Calculations on CsRbOsO4 [I-4] with SCAN+rVV10 yield a cell volume per atom of 25.9 Å^3/atom. With rev-vdW-DF2, we obtain for Mo2TiWSe8 [Imm2] a cell volume per atom of 20.8 Å^3/atom.